FeCr2O4 (Fd-3m), neutral Cr vacancy, 28-atom cell by HSE03 -> net μ_spin per cell 2 μ_B, maximum site-projected spin moment 3.741 μ_B
LiZnPTe2Se2 (C2) by rev-vdW-DF2 -> hole effective mass (harmonic mean over directions) 0.587 mₑ, mixing energy relative to LiZnPTe₄ and LiZnPSe₄ in the I4̄ structure 5.070 meV atom⁻¹
ordered Si₂.₅Ge₀.₅N₄ (Pm) by PET-OMat-S (machine-learned potential) -> mixing energy relative to Si₃N₄ and Ge₃N₄ in the P63/m structure 10.51 meV atom⁻¹
FeCu₄Al₅ (P4/mmm), Ru atom occupying a Fe lattice site, on 1 of 4 sublattice sites by GGA-PBEsol -> density of states N(E) averaged over approximately E_F ± 0.4 eV 0.308 states/eV per atom
SrS, (001) film, about 12 Å thick by GGA-PBE -> E_vac − E_VBM 4.57 eV
ZrO₂ (P4₂/nmc), (100) slab, 3.6-Å-thick slab by PBE0@PBE -> conduction band minimum below the vacuum level 1.52 eV; vs lab value: ZrO2 (phase not stated): electron affinity 2.5 eV
ordered Al₀.₂₅Ga₀.₇₅F₃ (Im3̄m) by GGA-PBE (remark: doubtful: it includes the strain energy of another functional's geometry) -> mixing energy relative to AlF₃ and GaF₃ in the Pm3̄m structure 6.974 meV atom⁻¹
Ti2CN (P4/mmm), (110) surface, 6.4 Å film by PW91 -> surface energy σ 1.52 J/m^2